First-principles data

crystal & space group & case & method & remark & net magnetization [μB per atom] \\
\hline
cubic ErNiAs & F4̄3m, cubic & - & N12 & - & 0.93 \\
monoclinic CrPt₃Se₈ & C2/m, monoclinic & - & HSE06 & - & 0.23 \\
monoclinic Ce₂CoGe & P2₁/m, monoclinic & at the lattice parameters of Ce₂IrGe & PBEsol & - & 0.15 \\
rhombohedral ZnMn₂CrO₆ & R3, rhombohedral & biaxially strained by -0.75% in the (0001) plane & r²SCAN & - & 0.40 \\
trigonal MnCo₃Ga₂ & P3̄m1, trigonal & at 3 gigapascals & LDA & - & 0.71 \\
FePdF6 & R-3 & - & r²SCAN & - & 0.50 \\
orthorhombic MnPt₂Al & Cmmm, orthorhombic & - & EV93 & not the ground state & 1.06 \\
tetragonal Fe₂CrCSn & P4/mmm, tetragonal & biaxially strained by +1% in the (001) plane & HSE06 & - & 1.40 \\
tetragonal PbMoF₆ & I4/m, tetragonal & - & HSE06 & - & 0.25 \\
tetragonal Ti₃Au₂In & P4/mmm, tetragonal & at 16 gigapascals & LDA & doubtful & 0.00 \\
cubic Ba₂RuBiO₆ & Fm3̄m, cubic & - & r2SCAN+rVV10 & not the ground state & 0.30 \\
cubic CaMgCo₄ & F4̄3m, cubic & +0.75% [001] uniaxial strain & r2SCAN+rVV10 & - & 0.99 \\
tetragonal EuHCl & P4/nmm, tetragonal & +1% [110] uniaxial strain & PBEsol+U & - & 2.33 \\
orthorhombic KVHFBr₂ & Pmmm, orthorhombic & - & optB88-vdW & - & 0.33 \\
rhombohedral BaCoC₂O₆ & R3̄m, rhombohedral & magnetic moments reversed on every other (101̄1) plane & HSE12s & - & 0.00 \\
orthorhombic NiPd₄In & Cmmm, orthorhombic & at 3 gigapascals & r²SCAN & - & 0.18 \\
tetragonal MnNi₂In₃ & P4/mmm, tetragonal & - & r²SCAN & - & 0.00 \\
YFeC2 & Amm2 & - & SOGGA11 & - & 0.17 \\
MnNF & Pmn21 & - & HSE06 & - & 0.00 \\
tetragonal Mn₂NiGe & P4/mmm, tetragonal & - & LDA & - & 0.90 \\
monoclinic GdI₃O₉ & P2₁/c, monoclinic & - & revPBE0 & - & 0.54 \\
tetragonal Fe₄CoBi₄ & I4/m, tetragonal & - & LDA & - & 1.25 \\
cubic LuCu₆N₈ & Fm3̄m, cubic & at the lattice parameters of LuCu₆O₈ & HSE06 & - & 0.20 \\
rhombohedral Rh₃Ni₂ & R3̄m, rhombohedral & - & optPBE-vdW & - & 0.25 \\
tetragonal Mn₂Pd₃ & I4/mmm, tetragonal & ++− spin pattern & PBEsol & - & 0.57 \\
triclinic ordered FeCoSi₀.₂₅Ge₀.₇₅ & P1̄, triclinic & - & r²SCAN & doubtful: this method may have relaxed the cell to another structure than the given one & 1.21 \\
orthorhombic Co₂Pd₆Ni & Fmmm, orthorhombic & biaxially strained by +1.5% in the (001) plane & PBEsol & - & 0.75 \\
hexagonal Cr₃AlN₂ & P6₃/mmc, hexagonal & - & PBEsol & - & 0.70 \\
tetragonal Mn₂Pd₃Ni₅ & P4/mmm, tetragonal & - & PBEsol & - & 1.03 \\
tetragonal Fe₄PtPd₃ & P4/mmm, tetragonal & - & HISS & - & 1.82 \\
NbCo3Si2 & P4/mmm & - & r²SCAN & - & 0.23 \\
weberite-type Gd₃NbO₇ & C222₁, orthorhombic & under +3% shear between [010] and [100] & PBEsol+SOC & - & 1.90 \\